Task: estimate the DD-RSH-CAM result for an Ir-on-Mg substitution (IrMg) in rutile magnesium fluoride.
Answer: r_min(Ir–F), charge state q = +3 1.81 Å, Ir displacement from the ideal lattice site, charge state +3 0.01 Å, r_min(Ir–F), charge state q = +2 1.89 Å, Ir displacement from the ideal lattice site, charge state +2 0.00 Å, r_min(Ir–F), charge state q = +1 1.98 Å and Ir displacement from the ideal lattice site, charge state +1 0.00 Å